{"formula": "Pb2TaRuO6", "sg": "R-3", "case": "(11-20) facet, 5.6 Å thick", "xc": "SevenNet-l3i5 (machine-learned potential)", "surface energy σ [J m⁻²]": 0.55}
{"formula": "MgScPd6", "sg": "P4/mmm", "case": "neutral Mg-on-Pd antisite (next to 8 Pd and 4 Sc), 32-atom cell", "xc": "HSE12s", "density of states within about 0.4 eV of the Fermi energy [states/eV per atom]": 0.410}
{"formula": "BaMg4Ge3", "sg": "P4/mmm", "case": "neutral Ba_i center, 32-atom supercell", "xc": "LDA", "density of states within about 0.4 eV of the Fermi energy [states/eV per atom]": 0.212}
{"formula": "Nb6Mn7", "sg": "R-3m", "case": "(10-11) facet, 4.1 Å thick", "xc": "BEEF-vdW", "remark": "doubtful: it includes the strain energy of another functional's geometry", "surface energy σ [J m⁻²]": 2.96}
{"formula": "BaCaZn2Ga2", "sg": "P-3m1", "case": "Cd_Ga center, 1/8 substitution", "xc": "HSE06", "substitutional energy [eV]": 0.39}
{"formula": "LiCaBi", "sg": "Pnma", "case": "(100) facet, 15.4 Å thick", "xc": "r²SCAN", "CBM depth below vacuum [eV]": 2.70}
{"formula": "rock-salt SrPo", "xc": "PBEsol+D3", "longitudinal sound velocity vl (polycrystalline) [km/s]": 3.201, "speed of sound (shear waves, polycrystal) [km/s]": 1.842, "Debye temperature from elastic constants [K]": 181.8}
{"formula": "Cs2KI3", "sg": "P-3m1", "case": "(10-10) facet, 13.6 Å thick", "xc": "r2SCAN+D3(BJ)+SOC", "theoretical lowest direct band-gap energy E_dir [eV]": 3.406}